Relaxed structures from a DFT study of F on O's site in amorphous In-Ga-Zn oxide (In:Ga:Zn = 2:1:2)

They can include metastable forms and reference structures, such as a clean host or a free molecule. Learned potentials proposed many of the starting structures, and made any amorphous part.

A periodic cell (FGa14In28O90Zn28, charge -1), relaxed in r2SCAN:
161
Lattice="12.7405 0 0 0 12.7405 0 0 0 12.7405" pbc="T T T"
O 6.007 7.263 0.004
Ga 3.213 1.478 0.302
Ga 8.09 11.767 0.322
O 2.18 12.655 0.361
O 1.356 9.618 0.583
In 1.623 4.836 0.658
O 11.898 11.981 0.678
In 10.994 5.369 0.802
Zn 4.245 7.695 0.79
O 12.601 3.653 0.863
O 3.012 3.236 1.025
O 9.684 7.211 1.041
Ga 8.333 2.505 1.088
O 0.375 6.528 1.102
O 10.129 1.832 1.198
O 7.775 0.579 1.281
O 3.387 5.981 1.258
In 7.665 6.526 1.262
In 4.833 4.335 1.386
O 9.4 10.939 1.383
O 9.024 4.367 1.576
O 6.474 2.808 1.747
In 5.801 0.752 1.961
In 0.232 10.687 2.017
O 7.479 8.569 2.084
In 9.544 8.986 2.195
In 10.284 0.064 2.26
O 3.691 1.13 2.284
O 6.353 5.458 2.419
O 11.729 8.985 2.435
O 4.38 8.181 2.636
O 11.33 5.194 2.879
Zn 0.039 7.22 2.86
In 12.613 3.509 2.996
O 5.251 11.749 2.977
O 1.722 4.587 3.08
Zn 3.296 12.242 3.201
Ga 9.73 4.09 3.334
In 3.087 6.304 3.343
In 2.812 2.725 3.387
Ga 6.676 3.873 3.375
O 1.918 10.906 3.359
O 11.741 11.778 3.395
O 4.68 3.647 3.543
Zn 3.054 9.289 3.496
In 6.068 9.31 3.466
O 0.955 1.808 3.599
O 8.248 2.928 3.714
O 1.759 7.839 3.815
O 9.108 0.057 3.991
O 10.935 2.721 3.954
Zn 0.143 0.242 4.234
O 9.565 9.118 4.324
Zn 11.505 9.209 4.479
Zn 8.993 11.02 4.644
O 9.392 5.427 4.658
O 12.141 7.235 4.681
O 4.434 9.872 4.844
O 7.094 10.645 4.866
O 6.594 7.851 5.019
O 6.069 1.259 5.064
O 6.561 4.354 5.201
O 3.702 5.94 5.23
In 5.378 11.928 5.216
In 8.205 1.394 5.25
O 3.28 12.596 5.291
Ga 10.997 6.018 5.361
O 2.898 2.83 5.686
In 5.024 2.93 5.692
Zn 0.965 7.862 5.697
O 0.109 9.75 5.717
In 2.134 10.807 5.701
Zn 11.143 2.816 5.844
In 5.667 6.182 5.935
In 8.506 7.93 5.862
Zn 8.33 4.535 6.044
O 0.598 12.43 6.016
O 11.869 4.665 6.214
Zn 5.976 9.308 6.43
O 9.928 11.191 6.397
O 9.252 2.843 6.484
Zn 2.849 4.835 6.536
O 10.286 7.214 6.612
In 1.794 1.308 6.676
O 7.651 6.148 6.958
O 7.716 0.188 7.087
O 12.503 2.289 7.123
In 11.868 11.084 7.088
O 4.753 4.475 7.196
Ga 3.094 8.69 7.24
O 5.637 11.053 7.204
O 4.866 7.735 7.272
O 7.87 9.311 7.343
O 1.811 7.353 7.372
Ga 8.342 11.158 7.356
Ga 12.726 4.188 7.783
F 2.331 11.62 7.918
O 6.846 2.745 8.006
O 1.767 4.56 8.04
O 4.65 0.664 8.267
Ga 6.461 0.912 8.272
Zn 8.803 2.809 8.405
In 11.143 7.662 8.392
O 11.958 9.486 8.503
Ga 5.722 4.068 8.681
In 4.31 11.274 8.714
O 1.812 1.416 8.792
Zn 8.224 6.103 8.799
O 12.149 12.264 8.769
O 12.263 5.992 8.856
O 3.522 9.342 8.949
In 11.701 1.484 9.083
Ga 5.161 7.367 9.064
O 8.666 11.099 9.163
O 9.649 1.358 9.344
In 1.634 6.3 9.315
O 6.262 5.747 9.387
Zn 1.251 12.424 9.412
O 12.258 3.481 9.476
O 9.011 4.434 9.46
O 9.344 7.565 9.478
Zn 8.098 9.225 9.468
Zn 3.597 1.539 9.637
O 3.686 6.657 9.947
O 6.231 8.586 9.906
O 4.85 3.11 9.955
O 6.921 0.491 10.056
Ga 8.728 12.68 10.082
Zn 12.718 9.816 10.181
Zn 11.495 5.028 10.423
Zn 1.072 2.881 10.631
O 1.19 8.069 10.598
Zn 3.111 8.449 10.627
O 3.974 11.823 10.684
O 1.069 11.239 10.88
Zn 3.556 4.155 11.075
O 12.449 1.482 11.22
O 1.727 4.816 11.178
O 2.752 2.158 11.306
Ga 8.811 4.226 11.292
Zn 6.243 5.921 11.364
Zn 5.631 12.502 11.377
Zn 5.983 2.647 11.617
In 9.681 7.711 11.614
O 8.364 9.276 11.596
O 11.43 6.526 11.714
O 11.36 9.296 11.656
O 9.313 12.23 11.746
O 10.547 4.022 11.852
O 8.189 5.897 11.852
In 6.307 9.185 11.945
O 7.864 2.833 11.995
O 5.208 4.459 12.107
O 4.049 9.164 12.183
In 2.726 10.852 12.182
Zn 0.428 12.732 12.187
Zn 10.65 10.932 12.323
In 0.175 8.053 12.456
O 5.069 1.193 12.623
Zn 11.379 2.37 12.582
O 6.433 11.179 12.57

A periodic cell (FGa14In28O90Zn28, charge -1), relaxed in HSE06:
161
Lattice="12.7405 0 0 0 12.7405 0 0 0 12.7405" pbc="T T T"
Ga 3.208 1.482 0.286
Ga 8.082 11.757 0.332
O 2.188 12.655 0.331
O 1.335 9.625 0.565
In 1.625 4.848 0.668
O 11.903 11.95 0.672
In 10.974 5.361 0.802
Zn 4.241 7.695 0.795
O 12.609 3.656 0.863
O 3.02 3.251 0.999
Ga 8.344 2.485 1.079
O 0.399 6.542 1.092
O 9.657 7.21 1.051
O 10.125 1.781 1.194
In 7.637 6.568 1.249
O 7.755 0.57 1.272
O 3.397 5.973 1.277
In 4.836 4.333 1.385
O 9.388 10.925 1.398
O 9.056 4.315 1.583
O 6.49 2.801 1.749
In 5.783 0.773 1.935
In 0.227 10.671 2.017
O 7.481 8.562 2.112
In 9.539 8.976 2.212
In 10.278 0.037 2.266
O 3.667 1.145 2.256
O 6.373 5.442 2.384
O 11.717 8.983 2.449
O 4.382 8.167 2.641
O 11.345 5.207 2.852
Zn 0.023 7.205 2.861
In 12.62 3.521 2.984
O 5.253 11.819 2.986
O 1.728 4.586 3.073
Zn 3.299 12.254 3.2
Ga 9.745 4.088 3.338
In 3.084 6.311 3.344
O 1.918 10.904 3.342
In 2.809 2.732 3.364
Ga 6.695 3.876 3.359
O 11.758 11.797 3.37
O 4.691 3.616 3.521
Zn 3.057 9.285 3.499
In 6.074 9.269 3.488
O 0.959 1.831 3.597
O 8.252 2.943 3.753
O 1.759 7.83 3.812
O 9.118 0.065 4.005
O 10.962 2.756 3.966
Zn 0.16 0.247 4.221
O 9.553 9.114 4.33
Zn 11.493 9.188 4.49
O 9.42 5.421 4.661
O 12.142 7.225 4.694
Zn 8.976 11.023 4.657
O 4.46 9.873 4.803
O 7.082 10.638 4.849
O 6.61 7.839 5.032
O 6.077 1.26 5.135
O 6.546 4.375 5.177
O 3.725 5.91 5.208
In 5.375 11.924 5.2
In 8.201 1.389 5.261
O 3.281 12.586 5.278
Ga 10.993 6.032 5.396
O 2.903 2.82 5.673
In 5.023 2.942 5.654
Zn 0.965 7.889 5.691
O 0.094 9.768 5.715
In 2.135 10.819 5.694
Zn 11.124 2.846 5.863
In 5.671 6.184 5.938
In 8.502 7.941 5.883
Zn 8.32 4.527 6.013
O 0.61 12.44 6.007
O 11.838 4.683 6.269
Zn 5.981 9.326 6.423
O 9.944 11.189 6.397
O 9.236 2.833 6.493
Zn 2.865 4.809 6.524
O 10.285 7.246 6.622
In 1.776 1.323 6.656
O 7.659 6.142 6.953
O 7.731 0.175 7.106
O 12.503 2.303 7.13
In 11.875 11.083 7.089
O 4.769 4.451 7.18
Ga 3.098 8.712 7.227
O 5.595 11.06 7.182
O 4.867 7.734 7.253
O 7.872 9.332 7.342
O 1.812 7.386 7.369
Ga 8.382 11.164 7.378
Ga 12.734 4.185 7.799
F 2.328 11.575 7.933
O 6.855 2.737 8.049
O 1.761 4.596 8.027
O 4.67 0.647 8.305
Ga 6.471 0.904 8.28
Zn 8.806 2.801 8.424
In 11.134 7.669 8.404
O 11.942 9.489 8.505
O 1.829 1.402 8.748
Ga 5.722 4.067 8.677
In 4.308 11.273 8.714
O 12.151 12.287 8.739
Zn 8.216 6.092 8.801
O 12.265 6.018 8.88
O 3.562 9.323 8.937
Ga 5.141 7.384 9.047
In 11.711 1.493 9.094
O 8.699 11.091 9.177
In 1.633 6.33 9.286
O 9.668 1.349 9.355
O 6.245 5.753 9.377
Zn 1.248 12.421 9.385
O 12.265 3.486 9.485
O 9.008 4.434 9.478
O 9.347 7.556 9.487
Zn 8.104 9.221 9.479
Zn 3.588 1.585 9.602
O 3.672 6.663 9.926
O 6.228 8.576 9.9
O 4.843 3.132 9.956
O 6.937 0.466 10.057
Ga 8.74 12.675 10.092
Zn 12.715 9.807 10.185
Zn 11.495 5.038 10.432
O 1.184 8.069 10.598
Zn 3.106 8.45 10.616
Zn 1.049 2.909 10.697
O 3.997 11.759 10.692
O 1.07 11.242 10.862
Zn 3.55 4.153 11.095
O 12.447 1.482 11.227
O 1.725 4.823 11.205
O 2.745 2.16 11.293
Ga 8.811 4.229 11.305
Zn 6.239 5.928 11.357
Zn 5.631 12.492 11.375
Zn 5.981 2.659 11.62
In 9.674 7.705 11.623
O 8.345 9.244 11.599
O 11.409 6.523 11.744
O 11.355 9.277 11.659
O 9.302 12.203 11.754
O 10.546 4.022 11.859
O 8.18 5.892 11.867
In 6.283 9.192 11.916
O 7.866 2.835 11.997
O 5.212 4.467 12.115
O 4.026 9.159 12.184
In 2.712 10.85 12.172
Zn 0.423 12.714 12.183
Zn 10.643 10.914 12.335
In 0.174 8.047 12.449
O 5.063 1.196 12.608
Zn 11.374 2.371 12.597
O 6.437 11.161 12.566
O 6.003 7.286 12.732

A periodic cell (Ga14In28O91Zn28), relaxed in r2SCAN:
161
Lattice="12.7405 0 0 0 12.7405 0 0 0 12.7405" pbc="T T T"
O 5.976 7.246 0.093
Ga 3.253 1.446 0.339
Ga 8.085 11.676 0.269
O 2.207 12.62 0.374
O 1.344 9.627 0.556
In 1.657 4.819 0.651
O 11.892 12.002 0.661
O 12.608 3.679 0.84
In 11.037 5.378 0.797
Zn 4.245 7.752 0.934
O 9.727 7.185 1.047
Ga 8.341 2.523 1.122
O 3.03 3.209 1.096
O 0.386 6.497 1.092
O 7.83 0.503 1.267
O 10.127 1.866 1.261
In 7.711 6.446 1.303
In 4.833 4.314 1.447
O 3.414 6.005 1.396
O 9.388 10.882 1.361
O 9.02 4.404 1.621
O 6.499 2.741 1.814
In 5.862 0.643 1.915
In 0.206 10.699 1.981
O 7.563 8.497 2.09
In 10.178 0.022 2.21
In 9.607 8.954 2.2
O 3.796 1.041 2.255
O 6.359 5.414 2.475
O 11.749 8.97 2.455
O 4.422 8.512 2.712
In 12.605 3.464 2.947
O 11.369 5.213 2.892
Zn 12.672 7.13 2.883
O 5.313 11.568 2.975
Zn 3.334 12.088 3.031
O 1.71 4.443 3.158
O 0.936 1.701 3.3
In 6.194 9.402 3.346
O 1.889 10.843 3.313
In 2.813 2.561 3.423
Ga 6.669 3.818 3.427
Ga 9.759 4.136 3.371
O 11.637 11.733 3.368
In 2.978 6.074 3.458
O 4.627 3.624 3.602
Zn 2.858 9.156 3.577
O 1.681 7.639 3.746
O 8.294 2.973 3.774
O 9.005 0.047 3.97
O 10.968 2.737 4.008
Zn 12.644 0.383 4.117
O 9.559 9.149 4.345
Zn 11.527 9.295 4.484
Zn 8.968 11.023 4.643
O 9.413 5.478 4.692
O 12.089 7.334 4.747
O 7.02 10.62 4.866
O 6.12 1.341 5.039
O 6.532 7.94 5.044
O 3.414 12.545 4.997
O 6.543 4.334 5.242
In 5.467 12.076 5.207
In 8.253 1.428 5.278
O 3.695 5.943 5.33
Ga 11.007 6.071 5.445
In 1.935 11.15 5.595
O 2.839 2.729 5.746
In 4.966 2.918 5.74
Zn 1.008 7.931 5.676
O 3.044 9.346 5.651
O 0.152 9.856 5.723
In 8.508 7.927 5.846
Zn 11.171 2.863 5.895
In 5.689 6.173 5.926
O 0.389 12.67 5.889
Zn 8.333 4.542 6.044
O 11.882 4.707 6.262
O 9.953 11.269 6.359
O 9.27 2.861 6.519
Zn 6.107 9.306 6.533
Zn 2.845 4.819 6.629
O 10.237 7.214 6.698
In 1.675 1.329 6.891
O 7.641 6.169 6.963
O 5.332 10.956 6.986
O 7.618 0.108 7.06
In 11.876 11.154 7.094
O 12.473 2.353 7.227
O 4.75 4.444 7.249
O 4.986 7.68 7.341
Ga 3.24 8.468 7.262
O 1.816 7.324 7.356
O 7.927 9.367 7.353
Ga 8.461 11.194 7.407
O 2.206 11.909 7.611
Ga 12.7 4.247 7.86
O 6.898 2.742 8.044
O 1.76 4.553 8.117
O 4.663 0.744 8.206
Ga 6.474 0.929 8.31
Zn 8.841 2.858 8.444
In 11.148 7.699 8.438
O 11.951 9.529 8.492
In 4.038 11.397 8.495
Ga 5.726 4.012 8.723
Zn 8.259 6.111 8.802
O 3.389 9.426 8.829
O 12.099 12.306 8.776
O 12.269 6.025 8.877
O 1.73 1.488 9.007
Ga 5.272 7.25 9.118
In 11.706 1.516 9.182
O 8.734 11.11 9.204
Zn 1.255 12.302 9.28
O 9.641 1.376 9.359
In 1.641 6.306 9.362
O 9.077 4.475 9.499
O 6.313 5.667 9.457
O 9.337 7.591 9.513
Zn 8.119 9.25 9.522
O 12.244 3.525 9.55
Zn 3.596 1.44 9.723
O 3.708 6.704 9.916
O 6.26 8.551 9.919
O 4.878 3.044 9.999
O 6.931 0.468 10.069
Ga 8.746 12.705 10.113
Zn 12.735 9.801 10.177
Zn 11.451 5.044 10.443
Zn 3.158 8.514 10.534
Zn 1.114 2.84 10.605
O 1.221 8.085 10.591
O 3.919 11.886 10.561
O 1.058 11.25 10.86
Zn 3.574 4.074 11.117
O 1.786 4.821 11.2
O 12.439 1.498 11.273
Ga 8.806 4.243 11.326
Zn 5.595 12.434 11.316
O 2.788 2.156 11.387
Zn 6.225 5.886 11.458
Zn 5.999 2.6 11.649
In 9.687 7.731 11.646
O 8.348 9.296 11.636
O 11.436 6.542 11.701
O 11.37 9.284 11.652
O 9.335 12.228 11.76
O 10.526 4.03 11.903
O 8.172 5.906 11.891
O 7.869 2.843 12.034
In 6.282 9.134 11.959
In 2.723 10.848 12.132
O 5.207 4.414 12.167
O 4.04 9.157 12.167
Zn 0.457 12.737 12.176
Zn 10.69 10.935 12.293
In 0.207 8.039 12.452
O 5.107 1.123 12.617
Zn 11.373 2.377 12.614
O 6.397 11.147 12.56
